According to PBEsol, Nb6CN2 (P-31m) has a formation energy of -0.91 eV/atom.